amorphous InGaZnO4 (cooled at 3 K/ps), Zn atom (bonded to 4 O at 1.89 to 2.04 Å), defect-free, quenched sample 5 / LAK on r2SCAN geometries (remark: such values missed their lab check; a learned potential made the glass) / quadrupole coupling C_Q of ⁶⁷Zn 18.0 MHz